Computed values

Within AM05, tetragonal Al1 Cr1 Mo1 V3 (No. 139) (remark: doubtful: it includes the strain energy of another functional's geometry) is found to have a mixing energy relative to V₃Cr₂Al and V₃Mo₂Al in the P4/mmm structure of 15.03 meV/atom.
a (110)-oriented tetragonal Cr1 Hf2 In1 surface (No. 123) (9.2 Å film) was studied in HSE06 hybrid DFT (remark: doubtful: it includes the strain energy of another functional's geometry), where its surface energy equals 2.15 J/m².